{"compound": "a-HfO2 slab with 6.7 surface OH per nm²", "system": "reaction HfCl4 → HfCl3* + Cl* at a full inhibitor layer of 1,3-dimethylimidazol-2-ylidene (bound by IMe + H* → C5H9N2*; 0.8 per nm²), 1.19 nm² periodic slab, gas held at 10 Pa", "method": "transition-state theory on ωB97M-V//r2SCAN+rVV10", "remark": "not checked against measurements; from a constrained structure, not a true saddle; no saddle was found; one patch of a glass that a learned potential made; with estimated vibrations", "log10 of the forward rate per site in s⁻¹, ignoring the reverse reaction (250 °C)": 4.1}
{"compound": "Ru(0001) (clean surface)", "system": "reaction Ir(acac)3 → Ir(acac)2* + acac* (Ir(acac)3 = tris(acetylacetonato)iridium), 1.57 nm² periodic slab, gas held at 10 Pa", "method": "transition-state theory on rev-vdW-DF2//r2SCAN+rVV10", "remark": "this method missed its lab check on sticking probabilities; crowded by its periodic images; the adsorbed molecule has a nearly broken bond; with estimated vibrations", "log10 of the rate constant of the reaction from the adsorbed state in s⁻¹ (250 °C)": 0.9}
{"compound": "bare (100) face of TiN", "system": "reaction MoO2Cl2 → MoO2Cl* + Cl* at a full inhibitor layer of iodoethane (bound by EtI → C2H5* + I*; 1.7 per nm²), surface cell area 1.78 nm²", "method": "r2SCAN+rVV10", "remark": "not checked against measurements", "transition-state energy (relative to the separated reactants) [eV]": -3.24, "activation barrier (from the adsorbed state) [eV]": 0.43, "shift of the transition-state energy by the inhibitor (inhibited less uninhibited surface, each at its best site) [eV]": 0.72, "reaction energy (from the separated reactants to the adsorbed products) [eV]": -3.51}
{"compound": "Cu(111) (clean surface)", "system": "reaction Ru(tmm)(CO)3 → Ru(tmm)(CO)2* + CO* (Ru(tmm)(CO)3 = tricarbonyl(trimethylenemethane)ruthenium) at a full inhibitor layer of thiophene (bound by thiophene → C4H3S* + ½ H2; 4.7 per nm²), less one molecule per cell,, surface cell area 1.48 nm²", "method": "rev-vdW-DF2//r2SCAN+rVV10", "remark": "not checked against measurements; from a constrained structure, not a true saddle; the inhibitors move aside, over an unknown barrier", "transition-state energy (relative to the separated reactants) [eV]": 1.83, "activation barrier (from the adsorbed state) [eV]": 2.39, "shift of the transition-state energy by the inhibitor (inhibited less uninhibited surface, each at its best site) [eV]": 1.88}
{"compound": "a-SiO2 slab with 4.1 surface OH per nm²", "system": "reaction O-[C3H9Si]* + ZrCp(NMe2)3 → O-Zr(C5H5)(NMe2)2* + [C3H9Si]NMe2 (ZrCp(NMe2)3 = (cyclopentadienyl)tris(dimethylamido)zirconium) at a full inhibitor layer of (dimethylamino)trimethylsilane (bound by SiMe3(NMe2) + H* → SiC3H9* + C2H7N; 2.8 per nm²), less one molecule per cell,, 1.45 nm² periodic slab, gas held at 10 Pa", "method": "transition-state theory on optB88-vdW//r2SCAN+rVV10", "remark": "not checked against measurements; a higher saddle may lie on the way; from a constrained structure, not a true saddle; one patch of a glass that a learned potential made; the slab has a lower form; with estimated vibrations", "log10 of the rate constant of the reaction from the adsorbed state in s⁻¹ (250 °C)": -15.7}
{"compound": "W(110) (clean surface)", "system": "triisobutylaluminium adsorbed on a full inhibitor layer of aniline (bound by aniline → C6H6N* + ½ H2; 2.7 per nm²), less one molecule per cell,, surface cell area 1.48 nm²", "method": "r2SCAN+rVV10", "shortest distance from the molecule's Al to the surface's W [Å]": 3.02, "height of the precursor's Al above the undisturbed layer's top heavy atom [Å]": 0.2, "net Bader charge of the adsorbed molecule [e]": -0.20}